## Cd3BeSe4 (P-43m)
HSE06 results
formation energy from the elements: -0.76 eV/atom